r2SCAN run on SrCo₃B₂ (#191), neutral boron vacancy (VB), 36 atoms per supercell finished: mean outward shift of the defect site's first shell of neighbours = 0.071 Å, largest shift of a host atom = 0.088 Å
r2SCAN run on Mo₅Ge₃C (#193), neutral germanium vacancy (VGe), 36 atoms per supercell finished: mean outward shift of the defect site's first shell of neighbours = -0.051 Å, largest shift of a host atom = 0.124 Å
r2SCAN run on ordered In₀.₈Ga₀.₂P₀.₄As₀.₆ (#1), neutral gallium on the phosphorus site (GaP) (next to 2 Ga and 2 In), 30 atoms per supercell finished: mean outward shift of the defect site's first shell of neighbours = 0.034 Å, largest shift of a host atom = 0.095 Å
r2SCAN run on V₃C₂Si (#194), neutral vanadium vacancy (Vac_V) (6-fold site), 48 atoms per supercell finished: mean outward shift of the defect site's first shell of neighbours = 0.013 Å, largest shift of a host atom = 0.057 Å
r2SCAN run on SrAg₆Zn₆ (#12), neutral zinc vacancy (VZn) (site 1 of 2), 26 atoms per supercell finished: mean outward shift of the defect site's first shell of neighbours = 0.012 Å, largest shift of a host atom = 0.253 Å
HSE06 run on Ca₂VMnO₇ (#8), neutral oxygen vacancy (Vac_O) (site 3 of 5), 33 atoms per supercell finished: mean outward shift of the defect site's first shell of neighbours = -0.243 Å, largest shift of a host atom = 2.550 Å
r2SCAN run on MgPt₃ (#139), neutral platinum on the magnesium site (PtMg), 32 atoms per supercell finished: mean outward shift of the defect site's first shell of neighbours = 0.006 Å, largest shift of a host atom = 0.034 Å
r2SCAN run on NbW₂Mo₅ (#139), neutral tungsten vacancy (VW), 32 atoms per supercell finished: mean outward shift of the defect site's first shell of neighbours = -0.012 Å, largest shift of a host atom = 0.028 Å
r2SCAN run on Ba₂CrNbO₆ (#225), neutral oxygen vacancy (VO), 40 atoms per supercell (remark: not the ground state) finished: mean outward shift of the defect site's first shell of neighbours = 0.013 Å, largest shift of a host atom = 0.095 Å
r²SCAN+D3(BJ) run on ordered HfSe₁.₅Te₀.₅ (#12), neutral selenium vacancy (VSe) (site 2 of 3), 24 atoms per supercell finished: mean outward shift of the defect site's first shell of neighbours = 0.013 Å, largest shift of a host atom = 0.055 Å
r2SCAN run on Nb₆Mn₃O₁₁ (#164), neutral niobium vacancy (VNb), 40 atoms per supercell (remark: not the ground state) finished: mean outward shift of the defect site's first shell of neighbours = 0.065 Å, largest shift of a host atom = 0.325 Å
r2SCAN run on ordered In₀.₃₇₅Ga₀.₆₂₅As (#1), neutral arsenic vacancy (VAs) (site 8 of 8), 32 atoms per supercell finished: mean outward shift of the defect site's first shell of neighbours = -0.212 Å, largest shift of a host atom = 0.887 Å
r2SCAN run on Mg₃HfTi₂N₆ (#12), neutral magnesium vacancy (VMg) (site 1 of 2), 48 atoms per supercell finished: mean outward shift of the defect site's first shell of neighbours = 0.094 Å, largest shift of a host atom = 0.108 Å
r2SCAN run on RuNi4Al5 (P4/m), neutral Ru-on-Ni antisite, 30-atom cell finished: mean outward shift of the defect site's first shell of neighbours = 0.018 Å, largest shift of a host atom = 0.049 Å
r2SCAN run on HfZr₂Pd (#123), neutral hafnium vacancy (VHf), 32 atoms per supercell finished: mean outward shift of the defect site's first shell of neighbours = -0.050 Å, largest shift of a host atom = 0.214 Å
HSE06 run on MgCdS2 (P3m1), neutral Mg-on-Cd antisite (site 1 of 2), 32-atom cell finished: mean outward shift of the defect site's first shell of neighbours = -0.079 Å, largest shift of a host atom = 0.097 Å